## O vacancy with added N near the amorphous HfO2/amorphous In2O3 interface, z = 2.4 Å into amorphous In2O3, with z = 0 at interface 1
HISS results
remark: one site in one model; shallow levels aren't counted; includes a wider rearrangement of the stack
stable charge with the Fermi level at the VBM of amorphous In2O3: 4 e
stable charge with the Fermi level at the CBM of amorphous In2O3: -1 e